{"formula": "Sr4PbSnS6", "sg": "C2/m", "xc": "DFT (r2SCAN)", "remark": "doubtful", "electron effective mass m* [m_0]": 0.24}
{"formula": "Ge3Hf3O18Y4", "sg": "Cm, no. 8", "xc": "vdW-DF3-opt1", "electron effective mass m* [m_0]": 0.64}